Simulation summary

rhombohedral Ti6Al7 (space group R-3m), neutral Al monovacancy (V_Al) (6-fold site), 52 atoms/cell
functional: r²SCAN
average outward displacement of the defect's nearest neighbors: -0.195 Å
maximum host-atom displacement: 0.223 Å